DFT results

Crystal  Space group  System  Functional  Remark  Ionization potential [eV]  lab value
trigonal InGaSe2  No. 164  sheet, 2 layers thick  rev-vdW-DF2  -  5.69  -
rhombohedral SnSb2Te4  No. 166  sheet, 2 layers thick  DFT-LDA  -  4.80  -
trigonal InAlSbAs (11-20)  No. 156  t_film = 19.7 Å  GGA-PBE  -  4.79  -
tetragonal GaAlSb2 (100)  No. 115  t_film = 10.9 Å  GGA-PBEsol  -  4.68  -
monoclinic InGaAlSb3 (010)  No. 8  t_film = 19.9 Å  GGA-PBEsol  -  4.59  -
PbS  -  sheet  r²SCAN  -  4.64  -
monoclinic WMoO4  No. 8  sheet, 3 layers thick  GGA-PBE  -  6.39  -
tetradymite-type Bi2SeTe2  No. 166  sheet, 2 layers thick  r²SCAN+D3(BJ)  -  5.37  -
Ge2Sb4SeSTe6  -  sheet  DFT-LDA  doubtful  4.63  -
CaPbTe2  -  (11-20) film, ~9 Å thick ({110} of the parent cubic lattice), outermost Te replaced by Se  GGA-PBEsol  -  4.59  -
antifluorite Mg2Sn  Fm-3m  (111) surface, 15.7 Å film  r²SCAN+rVV10  -  3.45  -
HfZrSe4  C2/m  sheet, 2 layers  rev-vdW-DF2  -  5.69  -
CdHgS2  R3m  (11-20) surface, 8.3 Å film  HSE06@PBE  -  6.38  -
LiAlF4  -  (110) film, thickness ≈ 9 Å, Cl substituted for the outermost F  GGA-PBE  -  8.16  -
1T-HfS2  P-3m1  sheet, 4 layers  HSE06@PBE  -  6.85  -
monoclinic B2NAs (010)  No. 12  t_film = 5.3 Å  GGA-PBE  -  5.25  -
MgZnO2  R-3m  (11-20) surface, 4.5 Å film  GGA-PBEsol  -  4.33  -
orthorhombic SrCaSi (100)  No. 62  t_film = 8.1 Å  HSE  -  2.40  -
InAl3AsBi3  Cm  (010) surface, 11.1 Å film  HSE  -  4.73  -
stishovite (SiO2)  P42/mnm  (100) surface, 6.3 Å film  GGA-PBEsol  -  8.74  SiO2 (amorphous): ionisation energy = 9.4 eV
hexagonal BN  No. 187  sheet, 1-layer  DFT-LDA  -  6.07  -
monoclinic HfZrS4  No. 12  sheet, 1-layer  revTPSS  -  6.44  -
rhombohedral MgCdS2 (11-20)  No. 166  t_film = 15.2 Å  revPBE  -  5.02  -
rhombohedral In2GaAlO6 (11-20)  No. 148  t_film = 10.5 Å  HSE06@PBE  -  7.88  -
SnGeS2Se2  -  sheet  vdW-DF-cx  doubtful  6.28  -
trigonal In3PAsSb (11-20)  No. 156  t_film = 8.7 Å  GGA-PBE  -  4.73  -
monoclinic MoSSe  No. 8  sheet, 2 layers thick  PBE+D3(BJ)  doubtful  4.97  -
Mg3SSeTe  P3m1  (11-20) surface, 4.2 Å film  r²SCAN  -  6.43  -
GeO2  -  (101) film, about 7 Å thick, with Se for the outermost O  LAK  -  5.53  -
NaCl-type AgCl (110)  -  t_film = 21.2 Å  HSE06@PBE  -  6.57  AgCl (Fm-3m): ionisation energy = 6 eV (photoemission threshold)
GeCrTe3  -  sheet  GGA-PBEsol  -  4.87  -
orthorhombic SiGe (100)  No. 51  H-terminated 11.9 Å slab  GGA-PBE  -  4.52  -